Calculated properties

interfacial O-vacancy–NH complex at the monoclinic HfO2(001)/amorphous SiO2 interface, 2.0 Å into the amorphous SiO2 from interface 1 by TASK (remark: one site in one model; includes a wider rearrangement of the stack; the same calculation in HSE06 missed its lab check) => +4/+3 transition energy with respect to the valence-band top of monoclinic HfO2 0.06 eV